transition-state theory on rev-vdW-DF2//r2SCAN+rVV10 run on OH/H-terminated Si(100)-(2×1) (one of each per dimer, all OH on the same side of the dimer row), MoO2Cl2 adsorbed, 1.18 nm² of surface per supercell (remark: not checked against measurements) finished: Arrhenius activation energy of molecular desorption (250 °C) = 0.72 eV, log10 of the rate constant of molecular desorption in s⁻¹ (150 °C) = 9.5, log10 of the rate constant of molecular desorption in s⁻¹ (250 °C) = 11.1, log10 of the rate constant of molecular desorption in s⁻¹ (350 °C) = 12.2, log10 of the rate constant of molecular desorption in s⁻¹ (450 °C) = 13.0
RPBE//rev-vdW-DF2 run on Rh* on Rh(211) in the presence of 23.4 preadsorbed Si* per nm², slab area 1.07 × 10⁻¹⁴ cm² per cell (remark: the same calculation in rev-vdW-DF2 missed its lab check on clean surfaces; the surface itself rearranges; the layer rearranges into a lower form than its reference; an adsorbed state may be short-lived; the layer has a lower arrangement that the search missed) finished: formation energy (against Rh(s)) = -1.66 eV, change in adsorption energy from the clean surface (positive if weaker) = -1.99 eV
r2SCAN run on Cu_Al defect at the Σ9 (221)[1-10] symmetric tilt GB in CsCl-type RuAl, GB solute coverage = 1.25 atoms nm⁻² finished: shortest Cu-Ru distance = 2.53 Å, shortest Cu-Al distance = 2.61 Å, Bader charge of the Cu solute = -0.04 e, expansion normal to the boundary, relative to the clean one = -0.02 Å
harmonic transition-state theory on r2SCAN+rVV10//rev-vdW-DF2 run on the reaction cyclo[C(CH2CH3)CH2CH2CH2CH]* → cyclo[C(CH2CH3)CH2CH2CHCH]* + H* on Ru(0001) (remark: the same calculation in rev-vdW-DF2 missed its lab check on barriers) finished: log10 of the forward rate constant in s⁻¹ (200 °C) = 11.7, log10 of the forward rate constant in s⁻¹ (300 °C) = 11.9, log10 of the forward rate constant in s⁻¹ (400 °C) = 12.1, log10 of the backward rate constant in s⁻¹ (300 °C, per site at unit coverages) = 6.4, log10 of the reaction probability per collision from the gas (300 °C) = 0.0
r2SCAN run on LiNbO₃ (R3c, #161), structure type LiNbO₃, shear plane (0001), shear direction [-1100], other σij = 0 finished: true shear stress (at 1.4% shear strain) = 0.84 GPa, true shear stress (at 3.5% shear strain) = 2.22 GPa, true shear stress (at 7% shear strain) = 4.78 GPa, true shear stress (at 10.5% shear strain) = 7.26 GPa, true shear stress (at 14% shear strain) = 9.39 GPa, true shear stress (at 17.5% shear strain) = 10.8 GPa
CCSD(T)//ωB97X-D3(BJ) run on gas-phase dissociative electron attachment e⁻ + As(OMe) → As⁻ + OCH3 (remark: not checked against measurements) finished: thermochemical threshold energy at 0 K = 1.93 eV
r2SCAN on HSE06 geometries run on bixbyite In₂O₃, Hᵢ-Fᵢ, charge +1, spin 1/2, about C1 symmetry, nucleus: H with 1 O at 0.98 Å, part of the defect, 7.44 Å from the atom with the most spin (remark: the defect's images may have set the spin's place) finished: isotropic ¹H hyperfine coupling a = -0.06 MHz, axial ¹H hyperfine coupling b (A∥ = a + 2b) = 0.40 MHz, net spin on the atom (in its Voronoi cell) = 0.000 electrons
PBEsol ΔSCF on r2SCAN+rVV10 geometries run on bare Co(0001), surface Co atom (bonded to 9 Co, and to Mo of the adsorbate; 0.2 Å below the adsorbate-free surface's top heavy atom) beside the adsorbed product of the step MoF6 → MoF5* + F*, coverage 1.19 per nm² (remark: its lab check passed, but had no case like this; the product may have lower forms; about the mean of a spin-split line) finished: core-level Co 2p3/2 binding-energy shift (relative to the substrate's own line) = -0.12 eV
r2SCAN (VASP) run on Al (Fm-3m, #225), Li on Al's site at the coherent twin boundary on (111) (remark: this method missed its lab check; no larger than its uncertainty) finished: change in the fault energy per 1% of sites (estimated for a dilute random solution) = -0.1 mJ/m²
DD-RSH-CAM run on ZnInGaO₄ (R3m, #160), Ba_Zn defect (remark: the carriers may be the host's own; a charge may not be stable) finished: highest stable charge = 2 e
HSE06 run on ordered Hf₀.₅Zr₀.₅O₂ (Pc, #7), v_O defect, polar orthorhombic phase, Hf and Zr in alternate (001) planes, charge -1, spin 1/2, on the O site with 2 Hf and 2 Zr at a mean 2.19 Å, about C1 symmetry, nucleus: Hf with 6 O at 2.04 to 2.23 Å, 3.39 Å from the atom with the most spin (remark: hardly checked against measurements for such a metal; the isotropic part lacks core polarization) finished: isotropic ¹⁷⁷Hf hyperfine coupling a = 60.8 MHz, axial ¹⁷⁷Hf hyperfine coupling b (A∥ = a + 2b) = 5.01 MHz
PBEsol ΔSCF on r2SCAN+rVV10 geometries run on clean monoclinic ZrO₂(-111) slab, surface O atom (bonded to 2 Zr, and to Hf of the adsorbate; 0.1 Å above the adsorbate-free surface's top heavy atom) beside intact adsorbed HfCl4, θ = 0.75 nm⁻² (remark: its lab check passed, but had no case like this; partly dissociated, with a bond stretched by over 18%) finished: core-level O 1s binding energy (from the vacuum level of the adsorbate-free surface, calibrated to one measured line) = 535.47 eV, core-level O 1s binding-energy shift (relative to the substrate's own line) = 0.13 eV
PBEsol ΔSCF on r2SCAN+rVV10 geometries run on clean monoclinic HfO₂(-111) slab, Cl atom (bonded to Hf of the surface) of the adsorbed product of the step SiMe3Cl → SiMe3* + Cl*, θ = 0.76 nm⁻² (remark: its lab check passed, but had no case like this; the product may have lower forms) finished: core-level Cl 2p3/2 binding energy (from the vacuum level of the adsorbate-free surface, calibrated to one measured line) = 202.82 eV
B3LYP-D4/C-PCM run on third transition state in the aqueous cleavage of the Si-O bond of Si(OH)2-O in the ring Si(OH)2O(Si(OH)2O)3 (a cluster model of SiO2) by acid hydrolysis with H3O⁺, 3 further explicit waters, etchant at 1 mol/L, associative path; at this point: Si-O breaks and H transfer finished: Si-O distance (bond to the leaving group) = 2.249 Å, magnitude of the imaginary frequency = 139 cm-1
r2SCAN on r2SCAN+rVV10 geometries run on hydroxylated α-Al2O3(0001), with 15.3 bridging OH per nm², C atom (in C9H17N2Zr; bonded to 3 H and N; one of 4 alike) of the adsorbed product of the step O-H* + ZrCp(NMe2)3 → O-Zr(C5H5)(NMe2)2* + HNMe2, coverage 0.73 per nm² (remark: the product may have lower forms) finished: Bader charge of C (ground state) = 0.39 e, Bader charge of C (with the core hole, counting its charge) = -0.74 e, adsorbate's gain of Bader electrons with the core hole (which overstates the charge transfer) = 0.11, range of the initial-state C 1s shifts over the like atoms (highest less lowest) = 0.27 eV
rev-vdW-DF2//r2SCAN+rVV10 run on otherwise H-covered Si(001)-2×1, with one C atom in the nearest like top site that isn't bonded to the site, reaction Ge2H6(g) → GeH3* + GeH3* (dissociative adsorption) at the two atoms of one dimer (bare Si and bare Si), 2.36 nm² cell (remark: r2SCAN+rVV10 missed its lab check on barriers; a lower path may exist; other bonds change too; the product isn't quite the equation's) finished: reverse barrier = 1.38 eV